tetragonal Co7GeSi6 (P4/mmm)
functional: DFT-PBEsol
volume: 11 Å³ per atom